First-principles data

According to mBEEF, H substituting for O in Bi2 O2 Te1 (space group #139) (25% H substitution) (remark: doubtful: the average over energy may be far from the value at the Fermi level itself, and can even change the other way) has a DOS near EF (about ±0.4 eV) of 0.322 states/eV per atom. At the DFT-r2SCAN level, Au substituting for Pt (site 1 of 3) in Pt3Si (platinum silicide) (space group #12) (substituted fraction x = 1/24) shows a DOS near EF (about ±0.4 eV) of 0.295 states/eV per atom. At the DFT-HSE06 level, a neutral Sn-on-Pt antisite defect (next to 3 Lu and 6 Sn) in intermetallic LuPtSn (space group #157) (27 atoms/cell) shows a DOS near EF (about ±0.4 eV) of 0.236 states/eV per atom. At the DFT-r2SCAN level, a neutral Bi-site vacancy in intermetallic Zr6RuBi2 (space group #157) (27 atoms/cell) shows a DOS near EF (about ±0.4 eV) of 0.943 states/eV per atom. According to DFT-r2SCAN, Cd substituting for Fe in Sc2FeS4 (scandium iron sulfide) (space group #141) (substituted fraction x = 1/4) (remark: doubtful: the average over energy may be far from the value at the Fermi level itself, and can even change the other way) has a DOS near EF (about ±0.4 eV) of 0.141 states/eV per atom and a spin polarisation near the Fermi level of -95.20 %. According to DFT-HSE06, Cu substituting for Pt (next to 3 Al and 5 Ru) in Ru3Pt4NiAl4 (space group Cm) (1 in 12) has a DOS near EF (about ±0.4 eV) of 0.469 states/eV per atom. At the DFT-HSE06 level, Si substituting for As in luzonite (Cu3AsS4) (substituted fraction x = 1/4) shows a DOS near EF (about ±0.4 eV) of 0.264 states/eV per atom. According to OFR2, a neutral vanadium-site vacancy in VPdS2 (vanadium palladium sulfide) (space group #187) (36 atoms/cell) has a DOS near EF (about ±0.4 eV) of 0.576 states/eV per atom. At the AM05 level, L12 Ni3Fe shows a DOS near EF (about ±0.4 eV) of 0.901 states/eV per atom, a spin polarisation near the Fermi level of -60.63 % and a max. atomic spin moment ms of 2.828 μB. Experimentally, it has an ordered moment of 2.97 μB (Cu3Au type (L1_2), for Fe, 298 K, neutron diffraction and magnetization). According to rVV10, intermetallic ScMn2Al4 (space group #139) has a DOS near EF (about ±0.4 eV) of 0.692 states/eV per atom, a spin polarisation near the Fermi level of 1.67 %, a max. atomic spin moment ms of 1.986 μB, an E_MAE (easy axis > 0) of -0.043 meV atom⁻¹, a magnetocrystalline anisotropy constant K (K > 0 for an easy axis) of -0.460 MJ/m³ and an orbital moment of the most magnetic element of 0.034 μB. At the rev-vdW-DF2 level, La2SeS (space group P4/mmm) shows a DOS near EF (about ±0.4 eV) of 0.570 states/eV per atom. According to rev-vdW-DF2, Pb substituting for Al (site 9 of 9) in intermetallic PtAgCuAl9 (space group #99) (substituted fraction x = 1/36) has a DOS near EF (about ±0.4 eV) of 0.302 states/eV per atom.